Calculated properties

[PW6B95-D3(BJ) on a saddle from the learned potential OrbMol-v2] ligand redistribution WO2Cl2(g) + Al(C2H5)3(g) → WO2(C2H5)Cl(g) + Al(C2H5)2Cl(g) (remark: not checked against measurements; DFT didn't confirm this saddle): electronic energy of the singlet transition state relative to the separated reactants = -67.0 kJ mol⁻¹
[ωB97M-V on a saddle from the learned potential OrbMol-v2] the gas-phase oxidative addition MoBr4 + CH3OH → MoH(CH3O)Br4 (remark: not checked against measurements; DFT didn't confirm this saddle): transition-state electronic energy relative to the separated reactants, triplet path = 238.1 kJ mol⁻¹
[PW6B95-D3(BJ) on a saddle from the learned potential OrbMol-v2] homogeneous gas reaction in which Ir(CH2CHCH2)(CO)3 oxidatively adds SiH2Cl2 to afford IrH(CH2CHCH2)(SiHCl2)(CO)3 (remark: not checked against measurements; DFT didn't confirm this saddle): electronic energy of the singlet transition state relative to the separated reactants = 31.1 kJ mol⁻¹
[PW6B95-D3(BJ) on a saddle from the learned potential OrbMol-v2] gas-phase oxidative addition NbHCp2 + CH3OH → NbH2(CH3O)Cp2 (remark: not checked against measurements; DFT didn't confirm this saddle): transition-state electronic energy relative to the separated reactants, triplet path = 204.9 kJ mol⁻¹
[PW6B95-D3(BJ) on a saddle from the learned potential OrbMol-v2] gas-phase ligand exchange Pt(MeCp)(CH3)3 + GeH4 → PtH(MeCp)(CH3)2 + GeH3CH3 (remark: not checked against measurements; DFT didn't confirm this saddle): electronic energy of the singlet transition state relative to the separated reactants = 139.7 kJ mol⁻¹
[r2SCAN-D4 on a saddle from the learned potential OrbMol-v2] the gas-phase protolysis WCl3I3 + HI → WCl2I4 + HCl (remark: not checked against measurements; DFT didn't confirm this saddle): electronic energy of the singlet transition state relative to the separated reactants = 87.9 kJ mol⁻¹